crystal & space group & method & remark & result \\
\hline
trigonal AgBr8Cu2K3 & P-3m1 & r2SCAN+U+rVV10 & - & ΔHf -1.04 eV atom⁻¹ \\
triclinic C7H12N6 & P-1 & r2SCAN+rVV10 & - & splitting of the top two valence bands 0.11 eV \\
triclinic C10H8Cl3NOS & P-1 & r2SCAN+rVV10 & - & hole effective mass at 19° from the normal to the ac plane 11 m_e; hole mass 25° off [1−11] 18 m_e; hole mass 4° off [10−1] 50 m_e \\
monoclinic Ag3Mg9Sr & C2/m & DFT (r2SCAN) & - & σ_abs/V for a small spherical nanoparticle in water at λ = 400–700 nm 16 μm²/μm³; σ_abs/V for a small spherical nanoparticle in water at λ = 700–1350 nm 2.6 μm²/μm³ \\
monoclinic O6SbVY & Cc & r2SCAN+U & - & electron effective mass m* 4.50 m_e \\
tetragonal CaF6HgMg & P4_2nm & r2SCAN shifted to the HSE06 gap & - & RI (long-wavelength limit) 1.50; ε∞ 2.26; real refractive index (589 nm) 1.51; long-wavelength birefringence 0.028; birefringence at a wavelength of 589 nm 0.029; Abbe number 59 \\
tetragonal Ir5P2Sc2 & P4/mmm & DFT (r2SCAN) & metallic, and in good metals electrons carry most of the heat & Wiedemann–Franz estimate of κe at room temperature 30 W/m·K; bulk-to-shear modulus ratio 1.85; longitudinal sound velocity 5.43 km/s; transverse sound velocity 3.04 km/s; Debye-averaged speed of sound 3.38 km/s; ΘD 408 K; glass limit of κ_lat 1.1 W/m·K \\
Ra3Ta2VO9 & P-3m1 & r2SCAN+U & - & energy above the convex hull 0.0 meV/atom; density 9.56 g/cc; heat of formation with spin-orbit effects included -3.195 eV atom⁻¹ \\
orthorhombic Au5Cu2Pt & Pbam & DFT (r2SCAN) & - & reflectance at 450 nm 53 %; reflectance at 550 nm 60 %; reflectance at 633 nm 66 %; reflectance at 650 nm 67 % \\
monoclinic Cs2C2O4 (cesium oxalate) & P2_1/c & r2SCAN shifted to the HSE06 gap & - & b-axis refractive index at 589 nm 1.60; n at 589 nm along the indicatrix axis 30° from the crystallographic c axis 1.61; refractive index at 589 nm in a direction 37° from the a axis 1.63 \\
orthorhombic AgBaCuS2 & Cmme & DFT (r2SCAN) & - & effective electron mass in the c direction 0.35 m_e; conduction-band effective mass along a 0.42 m_e; electron effective mass along b 16 m_e \\
triclinic C9H5ClN2O2 & P-1 & r2SCAN+rVV10 & - & electron effective mass m* 16.00 m_e \\
tetragonal BaGePdSi2 & I4mm & DFT (r2SCAN) & - & worst-axis ρ0λ 26.4 ×10⁻¹⁶ Ω m² \\
rhombohedral Ba2CuGaZn6 & R-3m & DFT (r2SCAN) & - & electric field gradient Vzz at Ga 3.11 ×10²¹ V/m²; asymmetry parameter of the electric field gradient at Ga 0.00; size of the Ga NMR quadrupolar coupling CQ 12.9 MHz; highest nuclear quadrupole resonance frequency of gallium 6.43 MHz \\
rhombohedral Ba2Rh3Sn & R-3m & DFT (r2SCAN) & - & L* (CIELAB colour) 77; CIELAB red-green coordinate a* 2; b* (CIELAB color) 8; metric chroma C*ab 8 \\
rhombohedral Al4PtRu3 & R-3m & DFT (r2SCAN) & metallic, and in good metals electrons carry most of the heat & bulk-to-shear modulus ratio 1.68; longitudinal sound velocity 6.50 km/s; transverse sound velocity 3.74 km/s; Debye-averaged speed of sound 4.16 km/s; ΘD 522 K; glass limit of κ_lat 1.4 W/m·K \\